Simulation summary

According to HISS, substitutional Zn on the Al site (Zn_Al) in CoNi3Al4 (space group Cmmm) (6.25% Zn-doped) (remark: doubtful) has a net spin moment of the cell of 7.495 μB.
At the r²SCAN+D3(BJ) level, a neutral Cu-site vacancy (V_Cu) in CuGaW2O8 (space group C2/c) (cell size N_atoms = 48) shows a net spin moment of the cell of 1 μB and a largest spin moment on one atom of 0.321 μB.
At the PBEsol+U level, W substituting for Ni in 2H-BaNiO3 (space group P63/mmc) (1 in 6) shows a net spin moment of the cell of 2 μB and a largest spin moment on one atom of 0.878 μB.
According to optB88-vdW, a neutral Ge-site vacancy (V_Ge) (5-fold site) in ZrTiGe2O8 (space group Cm) (cell size N_atoms = 36) has a net spin moment of the cell of 4 μB and a largest spin moment on one atom of 0.860 μB.
According to DD-RSH-CAM, Bi substituting for Si in chalcopyrite ZnSiP2 (space group I-42d) (1 in 8) (remark: doubtful) has a net spin moment of the cell of 0.500 μB and a largest spin moment on one atom of 0.049 μB.
According to r²SCAN, substitutional F on the O site (F_O) (site 1 of 2) in NaLa2TaO6 (space group R3) (sublattice concentration 1/24) has a net spin moment of the cell of 1 μB and a largest spin moment on one atom of 0.458 μB.
According to rev-vdW-DF2, substitutional Ti on the As site (Ti_As) in Fr2NaAsBr6 (space group Fm-3m) (sublattice concentration 1/4) has a net spin moment of the cell of 0.999 μB and a largest spin moment on one atom of 0.890 μB.
According to r²SCAN+D3(BJ), a neutral Te-on-Au antisite in K5AuO2Te (space group P4/mmm) (36-atom cell) has a net spin moment of the cell of 1 μB and a largest spin moment on one atom of 0.242 μB.